Simulation summary

LDA on r²SCAN+rVV10 geometries run on (21-30)-oriented 180° domain wall in ZnS with the wurtzite structure, IDB* inversion domain boundary, kinks every 2½ unit cells, wall step by motion of these kinks, biaxial strain of +2% normal to the c axis (remark: not checked against measurements) finished: σDW = 172.5 mJ/m², energy barrier for domain-wall motion by one step, per unit area = 85.6 mJ/m²